{"formula": "AgLaMn₂O₉Sr₃(10-11) surface", "sg": "P3, no. 143", "xc": "r2SCAN+U", "remark": "may be polar", "surface energy σ [J m⁻²]": 1.17}
{"formula": "Na₂S₃Sn₂(1 0 0) surface", "sg": "I2₁3, no. 199", "xc": "r²SCAN", "surface energy σ [J m⁻²]": 0.41}
{"formula": "ScSbS3", "sg": "R3m", "case": "(11-20) surface", "xc": "r2SCAN+rVV10", "surface energy σ [J m⁻²]": 0.74}
{"formula": "As₂Ba₂ClLa(01-11) surface", "sg": "P-3m1, no. 164", "xc": "GGA-PBEsol", "surface energy σ [J m⁻²]": 0.53}
{"formula": "NaPrSe₃Sn(1 3 1) surface", "sg": "C2, no. 5", "xc": "r2SCAN+rVV10", "surface energy σ [J m⁻²]": 0.46}
{"formula": "InO₄W(2 0 -1) surface", "sg": "C2/m, no. 12", "xc": "r2SCAN+U", "surface energy σ [J m⁻²]": 0.85}
{"formula": "digallium pentatelluride(1 1 0) surface", "sg": "Pnnm, no. 58", "xc": "r2SCAN+rVV10", "surface energy σ [J m⁻²]": 0.38}
{"formula": "GaNbZn₂(1 1 2) surface", "sg": "P4₂/mmc, no. 131", "xc": "r²SCAN", "surface energy σ [J m⁻²]": 1.75}
{"formula": "LuMg₂S₃(10-11) surface", "sg": "P-3m1, no. 164", "xc": "r²SCAN", "surface energy σ [J m⁻²]": 0.63}
{"formula": "Ho6WN6F6", "sg": "R-3", "case": "(0001) surface", "xc": "r²SCAN", "surface energy σ [J m⁻²]": 0.95}
{"formula": "O₄Ra₂Si(2 0 -1) surface", "sg": "C2/m, no. 12", "xc": "r²SCAN", "surface energy σ [J m⁻²]": 0.47}
{"formula": "Hf₂O₁₃Sn₄Ta₂(1 1 0) surface", "sg": "C222₁, no. 20", "xc": "r²SCAN", "remark": "perhaps lowered by a distortion", "surface energy σ [J m⁻²]": 0.91}
{"formula": "CoOs2As6", "sg": "P-1", "case": "(110) surface, no spin", "xc": "r²SCAN", "surface energy σ [J m⁻²]": 1.49}
{"formula": "Li3PSe4", "sg": "Pmn21", "case": "(010) surface", "xc": "r2SCAN+rVV10", "surface energy σ [J m⁻²]": 0.32}
{"formula": "iron tetrafluoride(1 0 1) surface", "sg": "I4₁md, no. 109", "xc": "r²SCAN", "remark": "may be polar", "surface energy σ [J m⁻²]": 0.28}
{"formula": "Al₂MgO₁₀Ti₃(1 1 -2) surface", "sg": "P-1, no. 2", "xc": "r²SCAN", "surface energy σ [J m⁻²]": 1.22}